DFT results

With HSE06, we obtain for the V_O-V_O associate in HfSiO₄ (hafnium silicate) (space group I4₁/amd) (charge -3, spin 1/2, about C1 symmetry, nucleus: O with 1 Si at 1.63 Å and 2 Hf at 2.11 to 2.19 Å, 2.19 Å from the atom with the most spin) a principal ¹⁷O hyperfine value (smallest in size) of -1.99 MHz, a principal ¹⁷O hyperfine value (middle in size) of -3.43 MHz, a principal ¹⁷O hyperfine value (largest in size) of -8.59 MHz and a core-polarization part of the isotropic ¹⁷O hyperfine coupling of 0.05 MHz.

Calculations on a Zn atom (bonded to 4 O; 3.53 Å from the defect) at interstitial H (charge +1; as a hydroxyl; nearest metals Zn at 2.5 Å, Zn at 2.5 Å, Zn at 2.6 Å, Zn at 2.7 Å and Zn at 2.8 Å) in amorphous In-Zn oxide (In:Zn = 1:5) with LAK on r2SCAN geometries (remark: such values missed their lab check; a learned potential made the glass; includes a lasting rearrangement of the glass) yield a quadrupole coupling C_Q of ⁶⁷Zn of 29.8 MHz.